formula, space group, case, functional, remark, result
4H-SiC, -, "Fe replacing Si (FeSi), 4H polytype, charge +2, spin 1, on the hexagonal site of Si, about C3v symmetry, nucleus: C with 4 Si at 1.88 to 1.90 Å, 4.74 Å from the atom with the most spin, mean of 6 alike", HSE06 hybrid DFT, may be spin-contaminated, ¹³C Fermi contact term a -0.03 MHz; dipolar ¹³C hyperfine coupling constant T (A∥ = a_iso + 2T) -0.97 MHz; spin density integrated over the atom's Voronoi cell -0.023 electrons; PAW-sphere p spin population of the atom -0.015 electrons
cubic C, "Fd-3m, cubic", "substitutional Ti (TiC), charge -1, spin 1/2, about D2d symmetry, nucleus: C with 4 C at 1.52 to 1.54 Å, 5.06 Å from the atom with the most spin, mean of 8 alike", r²SCAN on HSE06 geometries, in a test radical the isotropic part was over 25% off the all-electron value, ¹³C Fermi contact term a 3.66 MHz; dipolar ¹³C hyperfine coupling constant T (A∥ = a_iso + 2T) 0.06 MHz